Simulation summary

Formula, Symmetry, System, Functional, Mean nearest-neighbour (NN) spacing [angstrom], Distance between the top and bottom atomic planes of the slab [angstrom], Separation of the closest pair of atoms [angstrom]
β-Si3N4, P63/m, "(0001) surface, 5.8 Å film", DFT-PBEsol, 1.665, 4.837, 1.614